With DFT-r2SCAN, we obtain for the In-Sn compound In3Sn (No. 139) (remark: doubtful: the cell and its end members may not have kept one structure) an energy of mixing from In and Sn in the I4/mmm structure of 4.064 meV/atom.

With DFT (LDA), we obtain for the In-Sn compound InSn3 (No. 139) (remark: doubtful: it includes the strain energy of another functional's geometry) an energy of mixing from In and Sn in the I4/mmm structure of 4.033 meV/atom.